Computed values

Crystal; Symmetry; Case; Theory; Film's refractive index n at 248 nm; Film's extinction coefficient k at 248 nm
monoclinic LaAgSe2; #14; gap: G0W0, wavelength: 248, period: 100, width: 30, height: 150; r2SCAN with the gap of G₀W₀@r2SCAN, with independent particles; 2.61; 1.70